Formula, System, Functional, Remark, Result
the reaction CH3CH2CH* → CH3CH2C* + H* on Ru(10-11), -, optB88-vdW//rev-vdW-DF2, not checked against measurements, "reaction energy relative to isolated adsorbed species, without coadsorbate interactions -0.88 eV"
CH₂CH(O)CHCH* → CH₂CH(O)CHC* + H* on Ir(111), -, r2SCAN+rVV10//rev-vdW-DF2, not checked against measurements, "reaction energy relative to isolated adsorbed species, without coadsorbate interactions -0.44 eV"
bare Mo(110), "reaction [C4H7O]* + Mo(CO)6 → [C4H7O]Mo(CO)5* + CO at a full inhibitor layer of butanal (bound by butanal → C4H7O* + ½ H2; 5.9 per nm²), less one molecule per cell,, 1.54 nm² cell", rev-vdW-DF2//r2SCAN+rVV10, not checked against measurements; the separated products may be too high, "reaction energy to the fully separated products, referenced to the separated reactants 2.30 eV"
"W (110), bare", "reaction HfCp2Me2 → Hf(C5H5)2Me* + Me* (HfCp2Me2 = bis(cyclopentadienyl)dimethylhafnium) at a full inhibitor layer of bis(dimethylamino)dimethylsilane (bound by SiMe2(NMe2)2 → SiC4H12N* + C2H6N*; 1.3 per nm²), less one molecule per cell,, 1.48 nm² supercell", rev-vdW-DF2//r2SCAN+rVV10, not checked against measurements, "reaction energy to the adsorbed products, relative to the separated reactants -1.07 eV"
NH₂NH(a) → NH₂(a) + NH(a) on the copper (111) surface, -, r2SCAN+rVV10//rev-vdW-DF2, not checked against measurements, "reaction energy relative to isolated adsorbed species, without coadsorbate interactions -0.79 eV"
"methyl-terminated amorphous SiO₂ with residual OH (2.8 Si-CH₃ and 1.4 OH per nm²), a model of SiOCH", "reaction O-H* + MoOCl4 → O-MoCl4(OH)*, 1.45 nm² supercell", HSE06-D3(BJ)//r2SCAN+rVV10, not checked against measurements; one patch of a glass that a learned potential made; the slab may have a lower form, "reaction energy to the adsorbed products, relative to the separated reactants 0.05 eV"
CNH(ads) → CN(ads) + H(ads) on CoSi(100) with mixed Co/Si termination, -, optB88-vdW//rev-vdW-DF2, not checked against measurements, "reaction energy relative to isolated adsorbed species, without coadsorbate interactions 0.38 eV"
reaction Ta(cyclo[CCHCHCHCH])* → Ta* + cyclo[CCHCHCHCH]* on N-terminated ε-TaN(10-11), -, RPBE//rev-vdW-DF2, this method puts whole depositions too far uphill, "reaction energy relative to isolated adsorbed species, without coadsorbate interactions 1.26 eV"